First-principles data

| Formula | Space group | Case | Method | Remark | Result | measured |
|---|---|---|---|---|---|---|
| Ca2AuCu4As3 | P-4m2 | +2.4% biaxial strain in the (001) plane, other dimensions held | DFT-r2SCAN | doubtful | strain energy 10.03 meV/atom | - |
| AlCoCl6 | C2 | - | DSH | - | calculated band gap 5.01 eV | - |
| Ga6AuCa | P4/mmm | ε_biax = -3% in the (001) plane | DFT-PBEsol | - | atomic volume 19.2 A^3/atom | - |
| Al3CoRu2 | P4/mmm | - | PET-OMat-S (machine-learned potential) | - | min. optical phonon freq. at Γ (imag. as negative) 127.4 cm^-1 | - |
| HgCN2 | R-3m | - | vdW-DF3-opt1 | - | calculated minimum direct band gap 0.920 eV | - |
| PdPt3Fe4 | Pmmm | - | DFT (LDA) | - | magnetization M 1.61 Bohr magnetons per atom | - |
| PtNiMo5Ti | Pmm2 | - | DFT-PBEsol | - | enthalpy of formation -0.14 eV atom⁻¹ | - |
| B-type Sc2O3 | C2/m | - | DFT-HSE06 | - | shortest Sc nearest-neighbour distance 2.032 Å; largest Sc–ligand distance in the first coordination shell 2.360 Å | - |
| Ti2AsPSe8 | C2/m | ε_biax = -3.6% in the (001) plane | r2SCAN+D3(BJ) | - | largest Se–ligand distance in the first coordination shell 2.626 Å; strain component in the direction normal to (001) 1.450 % | - |
| Ni2PdCu5 | I4/mmm | - | DFT-HSE06 | - | calculated band gap 0.00 eV | - |
| Au5Cr | Cmmm | -2.4% [010] uniaxial strain | DFT-PBEsol | - | DOS within ~0.2 eV of E_F 0.430 states/eV per atom; spin polarization near E_F 3.59 %; largest local spin magnetic moment μ_spin 3.362 Bohr magnetons; strain energy 1.324 meV/atom; uniaxial stress σ (positive in tension) -1.112 GPa | - |
| CFN | I4mm | pressure: 4 GPa | rVV10 | - | atomic volume 12.8 A^3/atom | - |
| NbRhCoCu | F-43m | - | DFT-r2SCAN | - | bulk modulus 230 GPa | - |
| TiFe3Bi3SrO12 | R3 | - | DFT-r2SCAN | - | calculated band gap 1.02 eV | - |
| BeNaAs | P4/nmm | - | DFT-PBEsol | - | elastic stiffness constant C13 22.72 GPa; elastic stiffness constant C33 69.75 GPa; elastic stiffness constant C44 30.53 GPa; Poisson's ratio ν_H in the Hill approximation 0.225; polycrystalline longitudinal sound velocity 5.120 km s⁻¹; transverse elastic wave velocity in the polycrystal 3.051 km s⁻¹ | - |
| Cs2UO4 | Cmmm | +3% uniaxial strain along [100] | DFT-HSE06 | - | atomic volume 27.2 A^3/atom | - |
| AgYSeTe | R-3m | - | MACE-MPA-0+D3(BJ) (machine-learned potential) | - | elastic stiffness constant C44 16.61 GPa; Poisson's ratio ν_H in the Hill approximation 0.393; polycrystalline longitudinal sound velocity 3.374 km s⁻¹; transverse elastic wave velocity in the polycrystal 1.417 km s⁻¹; Θ_D (elastic) 160.1 K | - |
| Ru3Mn | Pmmn | ε_biax = +1.2% in the (001) plane | DFT-r2SCAN | - | atomic volume 13.0 A^3/atom | - |
| RbAlSe2O8 | P-3m1 | - | HSE06+BSE | - | binding energy of the lowest Q = 0 exciton 1.661 eV; refractive index at 589 nm including excitonic effects 1.696 | - |
| NbTlNa2O4 | I-42m | - | DFT (LDA) | - | m_e* 0.62 mₑ | - |
| Pt3Ag5 | Cmmm | - | DFT-r2SCAN | - | DOS within ~0.2 eV of E_F 0.412 states/eV per atom | - |
| Zn4Pb3Te7 | Cm | - | DFT-HSE06 | - | calculated band gap 1.37 eV | - |
| AlIn2N2P | P3m1 | - | DFT-HSE06 | - | calculated band gap 0.00 eV | - |
| neptunium disilicide | C2/c | - | DFT-PBEsol | - | shortest Np nearest-neighbour distance 2.963 Å; largest Np–ligand distance in the first coordination shell 3.055 Å | - |
| LaAg2BiS4 | P2/m | - | MACE-MPA-0 (machine-learned potential) | without LO-TO splitting | highest Γ-point phonon frequency 263 cm^-1 | - |
| wurtz-stannite copper zinc silicon sulfide | - | +3% [010] uniaxial strain | DFT-HSE06 | - | calculated minimum direct band gap 2.750 eV | unstrained Cu2ZnSiS4 (wurtz-stannite, Pmn21): smallest direct gap 3.39 eV (single crystal, E perpendicular to c, extrapolated to 0 K, piezoreflectance) |
| delta-Ni2Al3 | P-3m1 | - | DFT-HSE06 | - | DOS within ~0.2 eV of E_F 0.207 states/eV per atom | - |
| AlYCO | R-3m | - | B1WC | - | calculated minimum direct band gap 2.046 eV | - |
| La2ScAlO6 | C2/m | - | DFT-PBEsol | - | static relative permittivity 29.3 | - |
| LiAgC2 | P-6m2 | +3% biaxial strain in the (0001) plane, other dimensions held | DFT-r2SCAN | - | m_e* 0.35 mₑ | - |
| In4AlP4As | R3m | - | DFT-HSE06 | - | lattice parameter a 4.137 Å; unit-cell edge length c 50.77 Å; theoretical density 4.536 g/cm³; ⟨d_NN⟩ 2.504 Å; shortest In nearest-neighbour distance 2.541 Å; largest In–ligand distance in the first coordination shell 2.628 Å | - |
| Pb3Se4 | Pbam | - | MACE-MPA-0 (machine-learned potential) | - | enthalpy of formation -0.34 eV atom⁻¹ | - |